Simulation summary

Formula & Case & Theory & Remark & Result \\
\hline
H-terminated Si(111) (one H per top Si atom) with 5.2 HF per nm² adsorbed & simulation cell with a 1.15 nm² cross-section parallel to the surface & r2SCAN+rVV10 & a rebuilt layer, which a real surface needn't reach; from a provisional projection & average ICOHP of the intact Si–Si back bonds before surface modification, for a lifted surface Si that binds 3 added F -5.55 eV; average back-bond ICOHP after modification (intact bonds to Si only, lifted surface Si coordinated to 3 added F) -6.05 eV \\
initially bare 4H-SiC(11-20), after adsorbing 29.8 H per nm² & 1.07 nm² cell & r2SCAN+rVV10 & a rebuilt layer, which a real surface needn't reach; from a provisional projection & initial mean ICOHP of the C–Si back bonds that survive modification, for surface C that ends up lifted and bonded to 2 added H -8.88 eV; average ICOHP of the intact C–Si back bonds after modification for a lifted surface C atom bonded to 2 added H -6.62 eV \\